(101) surface of α-cristobalite SiO2 with a single-silanol density of 4.9 nm⁻², N atom (in C9H22N3, which has no bond to the surface; bonded to 3 C) of reacted N,N'-diisopropyl-N'',N''-dimethylguanidine (turned into C9H22N3 (with H from the slab, with no bond to the surface)), coverage 0.61 per nm² by PBEsol ΔSCF on r2SCAN+rVV10 geometries (remark: not checked against measurements; other products may be lower) → core-level N 1s binding-energy shift (relative to N bonded to 3 C in gaseous Hguan) 1.27 eV
amorphous HfO2 with 6.7 OH per nm², N atom (in C11H24HfN3; bonded to 2 C and Hf; one of 2 alike) of reacted HfCp(NMe2)3 (split into C9H17HfN2 (on O) and C2H7N (with H from the slab, with no bond to the surface)), coverage 0.84 per nm² by PBEsol ΔSCF on r2SCAN+rVV10 geometries (remark: not checked against measurements; one small patch, and a learned potential made the glass; other products may be lower) → core-level N 1s binding-energy shift (relative to N bonded to 2 C and Hf in gaseous HfCp(NMe2)3) -1.67 eV
β-Si3N4, hydrogen–silicon complex (H_i–Si_N), charge 0, on the N site with 3 Si at 1.73 to 1.74 Å, atom: N with 3 Si at 1.71 to 1.76 Å, 2.8 Å from the defect by PBEsol ΔSCF on r2SCAN geometries (remark: such values missed their lab check) → core-level N 1s binding-energy shift (relative to the same site in the perfect crystal) -0.27 eV, core-level N 1s binding-energy shift (relative to the mean over N's sites in the perfect crystal) -0.17 eV
(2×2)-O/Ru(0001) (0.25 ML, hcp hollow), N atom (bonded to 3 Ru of the surface) of adsorbed atomic N, coverage 0.99 per nm² by RPBE ΔSCF on r2SCAN+rVV10 geometries (remark: not checked against measurements) → core-level N 1s binding-energy shift (relative to N bonded to 3 H in gaseous NH3, after adding the adsorbate-free surface's work function) -3.53 eV